Simulation summary

formula	symmetry	case	functional	remark	result
rhombohedral Cs2Cd2Br3Cl3	R-3m, rhombohedral	-	LAK	-	V/N 32 Å^3/atom
trigonal WCrN2	P3m1, trigonal	-	DFT-PBE	-	V/N 11 Å^3/atom
orthorhombic HfZrSi2	Pmm2, orthorhombic	-	PET-OMat-S (machine-learned potential)	without LO-TO splitting	maximum zone-center phonon frequency (no LO-TO splitting) 385 cm⁻¹
Sn5S3Se7	P3m1	-3% biaxial strain in the (0001) plane	r²SCAN+D3(BJ)	-	V/N 24 Å^3/atom